Task: estimate the r²SCAN result for tetragonal LuPd2 (I4/mmm).
Answer: computed band gap 0.00 eV

Q: What does HSE06 give for α-MoO3 (Pnma)?
A: The computed band gap is 4.19 eV.
When it is measured, the band gap is 2.9 eV (direct).

Task: estimate the HSE06 result for rhombohedral CaAgSnSbO6 (R-3).
Answer: computed band gap 2.55 eV

Q: What does r²SCAN give for orthorhombic NaAgBeSiS4 (C2221)?
A: The computed band gap is 2.97 eV.